First-principles data

When $\mathrm{Hf_{La}}$–$\mathrm{Hf_{La}}$ in hexagonal lanthanum sesquioxide (P$\bar{3}$m1, No. 164) (charge +1, spin 1/2, about C1 symmetry, nucleus: Hf with 6 O at 2.10 to 2.15 Å, part of the defect, 3.96 Å from the atom with the most spin) is calculated with HSE06 (remark: this charge is never the stable one; the isotropic part lacks core polarization), the ¹⁷⁷Hf principal hyperfine coupling constant (smallest in magnitude) is 17.2 MHz, the intermediate-magnitude principal value of the ¹⁷⁷Hf hyperfine tensor is 17.4 MHz and the principal component of A(¹⁷⁷Hf) with the largest absolute value is 18.8 MHz.

We ran HSE06 on $\mathrm{Al_{Zr}}$–$\mathrm{Ga_{Hf}}$ in ordered Hf$_{0.5}$Zr$_{0.5}$O$_{2}$ (Pc, No. 7) (polar orthorhombic phase, Hf and Zr in alternate (001) planes, charge -1, spin 1/2, about C1 symmetry, nucleus: Hf with 7 O at 2.02 to 2.27 Å, 3.23 Å from the atom with the most spin) (remark: this charge is never the stable one; the isotropic part lacks core polarization) and found that its ¹⁷⁷Hf principal hyperfine coupling constant (smallest in magnitude) is -1.70 MHz, its intermediate-magnitude principal value of the ¹⁷⁷Hf hyperfine tensor is -1.71 MHz and its principal component of A(¹⁷⁷Hf) with the largest absolute value is -1.81 MHz.

We ran HSE06 on N on O's site next to Nb on Hf's site in monoclinic HfO2 (P21/c) (charge +1, spin 1/2, on the O site with 3 Hf at a mean 2.08 Å, about C1 symmetry, nucleus: Hf with 6 O at 2.02 to 2.25 Å and 1 N at 2.23 Å, 2.23 Å from the atom with the most spin) (remark: hardly checked against measurements for such a metal; this charge is never the stable one; the isotropic part lacks core polarization) and found that its ¹⁷⁷Hf principal hyperfine coupling constant (smallest in magnitude) is -14.7 MHz, its intermediate-magnitude principal value of the ¹⁷⁷Hf hyperfine tensor is -15.0 MHz and its principal component of A(¹⁷⁷Hf) with the largest absolute value is -16.5 MHz.

We ran HSE06 on $\mathrm{Hf_{In}}$–$\mathrm{F_{i}}$ in bixbyite diindium trioxide (charge +1, spin 1/2, on the In site with 6 O at a mean 2.19 Å, about C1 symmetry, nucleus: Hf with 1 F at 2.07 Å and 6 O at 2.07 to 2.17 Å, part of the defect, 2.12 Å from the atom with the most spin) (remark: a lower, rearranged state exists; the isotropic part lacks core polarization) and found that its ¹⁷⁷Hf principal hyperfine coupling constant (smallest in magnitude) is -14.5 MHz, its intermediate-magnitude principal value of the ¹⁷⁷Hf hyperfine tensor is -15.9 MHz and its principal component of A(¹⁷⁷Hf) with the largest absolute value is -16.0 MHz.

We ran HSE06 on $\mathrm{Hf_{Al}}$–$\mathrm{Hf_{Al}}$ in alpha-aluminum(III) oxide (R$\bar{3}$c, No. 167) (charge +1, spin 1/2, about D3 symmetry, nucleus: Hf with 6 O at 2.01 to 2.15 Å, part of the defect and with the most spin, mean of 2 alike) (remark: hardly checked against measurements for such a metal; the orbital term is left out, and may be large; the isotropic part lacks core polarization) and found that its ¹⁷⁷Hf principal hyperfine coupling constant (smallest in magnitude) is 14.8 MHz, its intermediate-magnitude principal value of the ¹⁷⁷Hf hyperfine tensor is 14.8 MHz and its principal component of A(¹⁷⁷Hf) with the largest absolute value is 30.5 MHz.